crystal & space group & system & functional & remark & result \\
\hline
AlNbO4 (aluminum orthoniobate) & I4_1/a, #88 & at 5 GPa & r²SCAN & - & volume per atom 9.4 A^3/atom \\
NaMgAs & P4/nmm & -1.5% uniaxial strain along [100], other dimensions held & GW (G0W0@PBE) & - & calculated direct gap Eg,dir 1.873 eV \\
Sb3As & R-3m, #166 & +1.5% biaxial strain in the (0001) plane & LDA & without LO-TO splitting & maximum zone-center phonon frequency (no LO-TO splitting) 170 cm⁻¹ \\
iron iridium nickel boride (Fe2IrNi3B6) & Amm2, #38 & - & SevenNet-0 (machine-learned potential) & doubtful: it relaxed to a cell whose proportions differ from the given one's by over 8%; without LO-TO splitting & maximum zone-center phonon frequency (no LO-TO splitting) 796 cm⁻¹ \\
HfPbO2S & P4/mmm, #123 & - & SevenNet-l3i5 (machine-learned potential) & - & ΔHf -2.01 eV atom⁻¹ \\
barium tin titanium oxide (Ba3SnTi2O9) & Cmmm, #65 & - & PBEsol & - & ΔHf -2.92 eV atom⁻¹ \\
cadmium mercury sulfide (CdHg2S3) & Cm, #8 & - & HSE06 & - & calculated band gap Eg 0.97 eV \\
Sn2Ge5Pb & P3m1, #156 & - & PET-OMat-S (machine-learned potential) & - & ΔHf 0.10 eV atom⁻¹ \\
O1-NiO2 & P-3m1 & -0.75% biaxial strain in the (0001) plane & PBE+D3(BJ) & - & cell parameter a 2.797 Å; density 5.027 g cm⁻³; average distance from each atom to its closest neighbor 1.875 Å; smallest first-neighbour distance of oxygen 1.875 Å; maximum distance from O to its first-shell neighbors 1.875 Å; out-of-plane strain normal to (0001) 0.625 % \\
La-Ni compound La7Ni3 & P6_3mc, #186 & +2% biaxial strain in the (10-10) plane, other dimensions held & PBE & - & electronic density of states near the Fermi level (within about 0.4 eV) 1.215 states/eV per atom; elastic strain energy 5.881 meV atom⁻¹; mean in-plane stress (negative in compression) 1.575 GPa \\
Fe-Mn compound FeMn & Pm-3m, #221 & - & rev-vdW-DF2 & - & electronic density of states near the Fermi level (within about 0.2 eV) 1.203 states/eV per atom; average Fermi velocity 2.992 10⁵ m/s; spin polarization around the Fermi energy 52.61 %; highest spin moment of any atom 1.610 μB \\
rock-salt VC & Fm-3m & - & LDA & - & electronic density of states at the Fermi level N(EF) 0.532 states/eV per atom; average Fermi velocity 4.897 10⁵ m/s \\
Ni6BSi2 & P-62m, #189 & +0.75% shear strain between [1-100] and [11-20] & AM05 & - & electronic density of states near the Fermi level (within about 0.2 eV) 0.446 states/eV per atom \\
Hf2N (dihafnium nitride) & P4_2/mnm, #136 & +3.6% biaxial strain in the (001) plane & r²SCAN & - & volume per atom 16.1 A^3/atom \\
Ho-Mn-In compound Ho2Mn2In & C2/c, #15 & - & PBE & - & ΔHf 0.00 eV atom⁻¹ \\
ZnCd5SSe5 & Pm, #6 & +3.6% uniaxial strain along [010] & RPBE & - & volume per atom 29.2 A^3/atom \\
alpha-trigermanium tetranitride & - & - & PBE & - & electron effective mass m* 0.26 m0 \\
MgSO4 & Cmcm & - & r²SCAN & - & calculated direct gap Eg,dir 6.551 eV \\
Sr-Fe-Pb-Bi compound SrFePbBi & I4/mmm, #139 & - & MACE-MPA-0 (machine-learned potential) & not the ground state & lowest q = 0 optical phonon frequency ν_opt (minus sign if imaginary) -48.17 cm⁻¹ \\
Hg3SSe2 & I-4m2, #119 & on the lattice of Cd3SSe2 & PBEsol & - & K0 62 GPa \\
ZrHf2GeO8 & P-4m2, #115 & at 1.5 GPa & PBE & - & cell parameter a 3.539 Å; unit-cell parameter c 10.65 Å; density 8.075 g cm⁻³; average distance from each atom to its closest neighbor 2.016 Å; mean bond length between the Ge site and its 4 nearest neighbours 1.978 Å \\
TiHfLaKO6 & F-43m, #216 & - & r²SCAN & doubtful & electron effective mass m* 0.67 m0 \\
Ta2HfCN2 & P3m1, #156 & - & PET-OMAD-S (machine-learned potential) & without LO-TO splitting & maximum zone-center phonon frequency (no LO-TO splitting) 664 cm⁻¹ \\
L12 NiPt3 & Pm-3m, #221 & +1% biaxial strain in the (001) plane & PBE & - & density 18.19 g cm⁻³; average distance from each atom to its closest neighbor 2.740 Å; smallest first-neighbour distance of nickel 2.740 Å; maximum distance from Ni to its first-shell neighbors 2.770 Å; out-of-plane strain normal to (001) -1.207 % \\
Na2La2Ti3O10 & I4/mmm & - & r2SCAN+D3(BJ) & - & direction-averaged hole mass mh (harmonic mean) 1.639 m0 \\
AlSe & - & sheet, -0.75% uniaxial strain along a shortest lattice vector & r²SCAN & - & electron affinity χ 3.37 eV \\
strontium aluminum bismuth oxide (Sr2AlBiO6) & Fm-3m, #225 & at 3 GPa & PBEsol & doubtful & direction-averaged hole mass mh (harmonic mean) 0.916 m0 \\
Ti3SiC4 & P-43m, #215 & - & SevenNet-l3i5 (machine-learned potential) & - & polycrystalline longitudinal sound velocity 7.590 km s⁻¹; vt (polycrystal) 3.014 km s⁻¹; elastic Debye temperature θD 436.4 K \\
Ta3RuC2 & P63/mmc & - & PBEsol & - & density 14.54 g cm⁻³; average distance from each atom to its closest neighbor 2.265 Å; cell parameter a 3.094 Å; unit-cell parameter c 18.41 Å; mean bond length between the Ru site and its 12 nearest neighbours 2.913 Å \\
CoTe (cobalt monotelluride) & - & nanosheet & LDA & - & work function 4.33 eV \\
Si5Ge7 & Cm, #8 & - & HSE06@PBE & - & calculated direct gap Eg,dir 0.774 eV \\
LaSnAlTiO6 & F-43m & - & PBE & - & calculated band gap Eg 2.01 eV \\